Computed values

ZnMnAsO (space group P4/nmm, no. 129), neutral O_i defect, vs. pure elements, 32 atoms/cell / WC (remark: doubtful: it includes the strain energy of another functional's geometry) / formation energy: -0.6 eV